When VW (Cmmm) is calculated with r2SCAN+rVV10, the formation enthalpy is -0.07 eV per atom.
When ZrHgCd2 (Cmcm) is calculated with PBE, the formation enthalpy is -0.11 eV per atom.
When In1 Ni4 Y1 (F-43m) is calculated with r2SCAN+rVV10, the formation enthalpy is -0.37 eV per atom.
When Cl6 In1 Li1 Tl2 (Fm-3m) is calculated with r2SCAN+rVV10, the formation enthalpy is -1.52 eV per atom.
We ran r2SCAN on Cu4 Ge4 Sm3 (Immm) and found that its formation enthalpy is -0.68 eV per atom.
When B1 Li1 O4 Si1 (Pc) is calculated with r2SCAN, the formation enthalpy is -2.77 eV per atom.
When Cu2 Se2 Sr1 (Pnma) is calculated with r2SCAN, the formation enthalpy is -1.01 eV per atom.
When Ruddlesden-Popper Sr2HfO4 (I4/mmm) is calculated with r2SCAN, the formation enthalpy is -3.43 eV per atom.
We ran r2SCAN on Au2 Mg10 Pd9 (I4/mmm) and found that its formation enthalpy is -0.68 eV per atom.
When Al1 In1 O3 (C2/m) is calculated with r2SCAN, the formation enthalpy is -2.54 eV per atom.
We ran r2SCAN+rVV10 on Au1 H2 Pd3 (Cmmm) and found that its formation enthalpy is -0.07 eV per atom.
We ran r2SCAN on La1 Rh2 Si2 (I4/mmm) and found that its formation enthalpy is -1.13 eV per atom.